three-coordinated Si dangling-bond site (all three neighbours O) near the interface of SiO2 on a Si(001) substrate, interface model 2, 2.6 Å into the amorphous SiO2 from interface 1, total charge 0, reaction: Si-H + NH3 → Si-NH2 + H2
functional: r2SCAN meta-GGA
remark: one path at one site in one model; not checked against measurements
IS energy vs. isolated neutral passivated site + NH3(g): -0.19 eV
TS energy vs. isolated neutral passivated site + NH3(g): 1.98 eV
energy of the final configuration relative to an isolated uncharged passivated centre and one NH3 molecule in vacuum: -0.37 eV

threefold-coordinated Si with two C and one N neighbours and an unpaired dangling bond, near the nitrided SiO2/4H-SiC(11-20) interface, 0.6 Å into the 4H-SiC from interface 1, total charge 0, reaction: Si-H + NH3 → Si-NH2 + H2
functional: HSE06 hybrid DFT
remark: one path at one site in one model; not checked against measurements
IS energy vs. isolated neutral passivated site + NH3(g): 0.98 eV
energy of the final configuration relative to an isolated uncharged passivated centre and one NH3 molecule in vacuum: 0.34 eV